First-principles data

BaZnVO4 in I4mm (at 5 GPa) was studied in LDA, where its average DOS within approximately ±0.2 eV of the Fermi level equals 0.386 states/eV per atom.
Within SevenNet-0 (machine-learned potential), SnLiO3 in No. 99 is found to have a lowest optical phonon frequency at Γ (imaginary shown as negative) of 95.26 cm⁻¹.